Simulation summary

Within DFT (r2SCAN), Ba3Ca in Pm-3m, No. 221 is found to have a volume of 60.7 Å³ per atom.

CdSnSbBi in R3m, No. 160 was studied in DFT-PBE, where its heat of formation equals 0.12 eV/atom.

BaSrIn2As2 in Pm, No. 6 was studied in MACE-MPA-0 (machine-learned potential), where its Voigt–Reuss–Hill shear modulus equals 21.05 GPa and its VRH Young's modulus equals 52.54 GPa.

Within DFT (r2SCAN), NbCo2Ni in P4/mmm, No. 123 is found to have a volume of 11.9 Å³ per atom.

GeC5 in P3m1, No. 156 (+2.4% (0001) biaxial strain) was studied in GW (G0W0@PBE), where its calculated minimum direct band gap equals 3.498 eV.

Within rev-vdW-DF2, SnGe3Se3Te in Pm is found to have a volume of 25.8 Å³ per atom.

Within DFT (LDA), HfVNb2N4 in P2/m, No. 10 (-0.8% (100) biaxial strain) is found to have an a-axis length of 5.290 Å, a unit cell dimension b of 3.034 Å, a lattice constant c of 5.282 Å, a ρ_calc of 9.775 g/cm³, a mean NN distance of 2.127 Å and a minimum first-shell distance around Hf of 2.155 Å.

PbSi3C4 in Pmm2, No. 25 (constrained to the SnSi3C4 lattice) was studied in GFN1-xTB (tight binding), where its softest optical mode frequency at q = 0 (negative if unstable) equals 126.5 1/cm.

Sb4S3Te3 in R3m, No. 160 was studied in PBE+D3(BJ), where its volume equals 27.2 Å³ per atom.

Au2CuSn3 in R-3c, No. 167 (at 4.5 GPa) was studied in DFT-PBEsol, where its calculated electronic band gap equals 0.00 eV.

Ca2HfSnO6 in C2/m, No. 12 was studied in SevenNet-0+D3(BJ) (machine-learned potential), where its heat of formation equals -2.96 eV/atom.

Within HSEsol, SiGe5N8 in Pm, No. 6 is found to have a calculated electronic band gap of 4.06 eV.

Within PBE+D3(BJ), NaAgBrI in R3m, No. 160 is found to have a heat of formation of -1.09 eV/atom.

Within PBE0@PBE, InGa2AlO6 in R3, No. 146 ((0001) plane strained biaxially by +1%, remaining dimensions unchanged) is found to have a calculated minimum direct band gap of 4.598 eV.

Within MS2, CoCuSn2 in P-3m1, No. 164 (-1.5% (11-20) biaxial strain) is found to have a density of electronic states g(E) within roughly 0.2 eV on either side of the Fermi level of 0.573 states/eV per atom and an average Fermi velocity of 6.057 10⁵ m/s.

Within DFT-PBEsol, VTiSi4 in Amm2, No. 38 is found to have a heat of formation of -0.51 eV/atom.